AgMg$_3$Sb$_3$ (Cm, no. 8) by PET-MAD, harmonic, on a structure that the potential relaxed and DFT didn't -> lowest optical phonon at Γ (negative if imaginary) by a learned potential 5 cm⁻¹, highest phonon at Γ without the LO shift by a learned potential 254 cm⁻¹, lowest phonon among the waves that double the cell (negative if imaginary) by a learned potential 3 cm⁻¹, most imaginary phonon (negative, or 0 if there is none) by a learned potential 0 cm⁻¹, top of the phonon spectrum by a learned potential 302 cm⁻¹, mean phonon frequency by a learned potential 135 cm⁻¹
InGdO$_2$ (C2/m, no. 12) by PET-OMat, harmonic, on a structure that the potential relaxed and DFT didn't -> lowest optical phonon at Γ (negative if imaginary) by a learned potential -11 cm⁻¹, highest phonon at Γ without the LO shift by a learned potential 574 cm⁻¹, lowest phonon among the waves that double the cell (negative if imaginary) by a learned potential -11 cm⁻¹, top of the phonon spectrum by a learned potential 595 cm⁻¹
YSi2N3 (Pnna) by PET-MAD, harmonic, on a structure that the potential relaxed and DFT didn't -> lowest optical phonon at Γ (negative if imaginary) by a learned potential 48 cm⁻¹, highest phonon at Γ without the LO shift by a learned potential 971 cm⁻¹, lowest phonon among the waves that double the cell (negative if imaginary) by a learned potential 38 cm⁻¹, most imaginary phonon (negative, or 0 if there is none) by a learned potential 0 cm⁻¹, top of the phonon spectrum by a learned potential 972 cm⁻¹, mean phonon frequency by a learned potential 463 cm⁻¹
Ba2MnF7 (I4cm) by PET-OMat, harmonic, on a structure that the potential relaxed and DFT didn't -> lowest optical phonon at Γ (negative if imaginary) by a learned potential 51 cm⁻¹, highest phonon at Γ without the LO shift by a learned potential 586 cm⁻¹, lowest phonon among the waves that double the cell (negative if imaginary) by a learned potential -28 cm⁻¹, most imaginary phonon (negative, or 0 if there is none) by a learned potential -28 cm⁻¹, top of the phonon spectrum by a learned potential 621 cm⁻¹
SrHf2CoP4 (R3m) by PET-OMat, harmonic, on a structure that the potential relaxed and DFT didn't -> lowest optical phonon at Γ (negative if imaginary) by a learned potential 39 cm⁻¹, highest phonon at Γ without the LO shift by a learned potential 479 cm⁻¹, lowest phonon among the waves that double the cell (negative if imaginary) by a learned potential 21 cm⁻¹, most imaginary phonon (negative, or 0 if there is none) by a learned potential 0 cm⁻¹, top of the phonon spectrum by a learned potential 485 cm⁻¹, mean phonon frequency by a learned potential 212 cm⁻¹
ZnGeF$_4$ (Pnma, no. 62) by PET-MAD, harmonic, on a structure that the potential relaxed and DFT didn't -> lowest optical phonon at Γ (negative if imaginary) by a learned potential 26 cm⁻¹, highest phonon at Γ without the LO shift by a learned potential 553 cm⁻¹, lowest phonon among the waves that double the cell (negative if imaginary) by a learned potential 20 cm⁻¹, top of the phonon spectrum by a learned potential 563 cm⁻¹
Y$_3$MnO$_6$ (Cmc2$_1$) by PET-OMat, harmonic, on a structure that the potential relaxed and DFT didn't -> lowest optical phonon at Γ (negative if imaginary) by a learned potential 82 cm⁻¹, highest phonon at Γ without the LO shift by a learned potential 609 cm⁻¹, lowest phonon among the waves that double the cell (negative if imaginary) by a learned potential 32 cm⁻¹, most imaginary phonon (negative, or 0 if there is none) by a learned potential 0 cm⁻¹, top of the phonon spectrum by a learned potential 634 cm⁻¹, mean phonon frequency by a learned potential 303 cm⁻¹